formula	case	functional	remark	result
a-In–Ga–Zn–O with cation ratio In:Ga:Zn = 5:1:3	Zn atom (bonded to 4 O; 3.86 Å from the defect) at an O vacancy holding two H (charge 0; as two H on metals; the missing O was bonded to 2 In, 1 Ga and 1 Zn; nearest metals Zn at 2.1 Å, Ga at 2.1 Å, In at 2.2 Å, In at 2.3 Å and In at 3.4 Å)	HSE06 on r2SCAN geometries	such values missed their lab check; a learned potential made the glass	⁶⁷Zn quadrupole coupling C_Q (eQV_zz/h) -24.4 MHz
amorphous indium zinc oxide with an atomic In:Zn ratio of 2:1	Zn atom (bonded to 4 O; 3.39 Å from the defect) at an O vacancy holding one H (charge -1; as H on metal; the missing O was bonded to 4 In; nearest metals In at 1.7 Å, In at 2.4 Å, In at 2.5 Å, In at 2.5 Å and Zn at 2.8 Å)	LAK on r2SCAN geometries	such values missed their lab check; a learned potential made the glass; it may ionize in a larger cell; metals trap two of the electrons, and in HSE06 such forms are almost never as stable as charge +1; includes a lasting rearrangement of the glass; the sign means little, as η is near 1	⁶⁷Zn quadrupole coupling C_Q (eQV_zz/h) 10.5 MHz
amorphous In-Zn oxide (In:Zn = 1:3)	Zn atom (bonded to 4 O; 3.14 Å from the defect) at interstitial H (charge -1; as H on metal; nearest metals Zn at 1.6 Å, Zn at 1.9 Å, In at 2.2 Å, Zn at 3.0 Å and Zn at 3.1 Å)	r2SCAN	such values missed their lab check; a learned potential made the glass; usually not the lowest form at this charge	⁶⁷Zn quadrupole coupling C_Q (eQV_zz/h) 19.7 MHz; asymmetry parameter of the nuclear quadrupole interaction 0.11
amorphous gallium zinc oxide with an atomic Ga:Zn ratio of 1:5	Zn atom (bonded to 4 O; 2.68 Å from the defect) at interstitial H (charge -1; as a hydroxyl; nearest metals Zn at 2.4 Å, Ga at 2.4 Å, Zn at 2.5 Å, Zn at 2.7 Å and Zn at 2.7 Å)	LAK on r2SCAN geometries	such values missed their lab check; a learned potential made the glass; metals trap two of the electrons, and in HSE06 such forms are almost never as stable as charge +1; includes a lasting rearrangement of the glass	⁶⁷Zn quadrupole coupling C_Q (eQV_zz/h) 44.7 MHz